DFT results

Compound & Space group & System & Functional & Remark & Result \\
\hline
RuIr$_2$Co$_2$ & - & thin film exposing the (0001) face, thickness t ≈ 10 Å (ordered-cell indices), Cu substitution at the outermost Ir sites & PBEsol & - & E$_{vac}$ − E$_F$ 4.63 eV \\
hexagonal CeHg$_3$ & P6$_3$/mmc, #194 & - & HSE06 & - & electronic DOS in a window of about ±0.2 eV centered on the Fermi energy 0.498 states/eV per atom; near-E$_F$ spin polarization -8.81 %; maximum site-projected spin moment 1.014 μ_B \\
orthorhombic Ba$_2$HgS$_3$ & Pnma, #62 & neutral S vacancy defect (site 3 of 3), vs. pure elements, 48 atoms/cell & MS-B86bl & doubtful: it includes the strain energy of another functional's geometry & E$_f$ 1.40 eV \\
monoclinic NbMo$_3$S$_6$Se$_2$ & Pm, #6 & Se-site Sb (next to 1 Mo and 2 Nb), 1 of 4 replaced & r²SCAN & doubtful: it includes the strain energy of another functional's geometry & energy of substitution 1.90 eV \\
monoclinic ScHfTe$_4$ & P2/m, #10 & Hf-site Nb, 1 of 4 replaced & r2SCAN+D3(BJ) & - & electronic DOS in a window of about ±0.4 eV centered on the Fermi energy 0.326 states/eV per atom \\
trigonal Hf$_3$Sn$_2$S$_3$Se$_7$ & P3m1, #156 & neutral S vacancy defect (site 2 of 3), supercell size: 45 atoms & r2SCAN+rVV10 & doubtful: the moment doesn't fit the electron count, so bands are partly filled on this k-mesh & net μ$_{spin}$ per cell 1.38 μ_B; maximum site-projected spin moment 0.222 μ_B \\
orthorhombic dilithium metasilicate & Cmc2$_1$, #36 & neutral Li on the Si site, vs. pure elements, 36 atoms/cell & LDA & doubtful: it includes the strain energy of another functional's geometry & E$_f$ 10.20 eV \\
cubic ScTaAl$_4$ & F$\bar{4}$3m, #216 & - & HSE03 & - & electronic DOS in a window of about ±0.4 eV centered on the Fermi energy 0.214 states/eV per atom \\
Pt5Al & C2/m & (100) surface, 5.7 Å film & r²SCAN & - & E$_{vac}$ − E$_F$ 5.36 eV \\
tetragonal GeSiO$_4$ & I4$_1$md, #109 & neutral O vacancy defect (next to 2 Ge and 1 Si), supercell size: 48 atoms & N12-SX & - & theoretical largest spacing between adjacent energy levels near the Fermi level 4.564 eV; theoretical gap between the highest occupied and lowest unoccupied levels 4.564 eV \\
orthorhombic W$_2$TiMoTe$_8$ & Pmm2, #25 & neutral Te on the W site (site 1 of 2), vs. pure elements, 24 atoms/cell & r2SCAN-L & doubtful: it includes the strain energy of another functional's geometry & E$_f$ 2.77 eV \\
orthorhombic Ca$_3$Mg$_2$In$_3$(010) surface & Immm, #71 & 12.3-Å-thick slab & HSE12s & doubtful: it includes the strain energy of another functional's geometry & surface energy per unit area 0.61 J/m^2 \\